Simulation summary

Q: What does MACE-MPA-0 (machine-learned potential) give for BiTaS4 (#65)?
A: The lowest zone-center optical phonon frequency (negative if imaginary) is -60.83 cm⁻¹.

Task: estimate the MACE-MPA-0 (machine-learned potential) result for YN (#194).
Answer: lowest zone-center optical phonon frequency (negative if imaginary) 126.2 cm⁻¹

Task: estimate the SevenNet-0 (machine-learned potential) result for NiAgCu2 (#99).
Answer: lowest zone-center optical phonon frequency (negative if imaginary) 89.43 cm⁻¹

Task: estimate the PET-OMat-S (machine-learned potential) result for Li3Bi (#194) ([11-20] axis strained uniaxially by +0.8%).
Answer: lowest zone-center optical phonon frequency (negative if imaginary) 37.07 cm⁻¹

Q: What does PBE+D3(BJ) give for Ga4TeSe3 (#156) ([11-20] axis strained uniaxially by +1.2%)?
A: The lowest zone-center optical phonon frequency (negative if imaginary) is 18.60 cm⁻¹.

Task: estimate the MACE-MPA-0 (machine-learned potential) result for HfZrSe2Te2 (#10) (remark: doubtful: it relaxed to a cell whose proportions differ from the given one's by over 8%).
Answer: lowest zone-center optical phonon frequency (negative if imaginary) 45.54 cm⁻¹

Q: What does PBE give for Sc3InN4 (#12) ((001) biaxial strain, ε = +0.75%)?
A: The lowest zone-center optical phonon frequency (negative if imaginary) is 122.0 cm⁻¹, the orientationally averaged electronic relative permittivity ε_r,∞ is 9.704 and the zero-frequency electronic refractive index (directional average) is 3.115.

Q: What does PET-MAD-S 1.6 (machine-learned potential) give for KSn2AsBr2 (#187) ([0001]–[11-20] shear strain: +3.6%)?
A: The lowest zone-center optical phonon frequency (negative if imaginary) is 43.64 cm⁻¹.

Task: estimate the MACE-MPA-0 (machine-learned potential) result for Li3Pb (#225) (lattice fixed to that of Li3Ge).
Answer: lowest zone-center optical phonon frequency (negative if imaginary) 263.6 cm⁻¹

Task: estimate the SevenNet-l3i5 (machine-learned potential) result for MgZnCl4 (#65).
Answer: lowest zone-center optical phonon frequency (negative if imaginary) -27.96 cm⁻¹

Q: What does PBE+D3(BJ) give for ScInGeS (#156)?
A: The lowest zone-center optical phonon frequency (negative if imaginary) is 79.20 cm⁻¹.

Task: estimate the PBE result for Cs2YAsSe (#187).
Answer: lowest zone-center optical phonon frequency (negative if imaginary) -25.10 cm⁻¹

Q: What does LDA give for B2 AuZn ((001) biaxial strain, ε = -3.6%)?
A: The lowest zone-center optical phonon frequency (negative if imaginary) is 138.5 cm⁻¹.

Task: estimate the MACE-MPA-0+D3(BJ) (machine-learned potential) result for wurtzite CdS.
Answer: lowest zone-center optical phonon frequency (negative if imaginary) 32.56 cm⁻¹

Q: What does PBE+D3(BJ) give for CuInCl4 (#10)?
A: The lowest zone-center optical phonon frequency (negative if imaginary) is -32.98 cm⁻¹.

Task: estimate the SevenNet-l3i5 (machine-learned potential) result for W3FeB8 (#156).
Answer: lowest zone-center optical phonon frequency (negative if imaginary) 55.04 cm⁻¹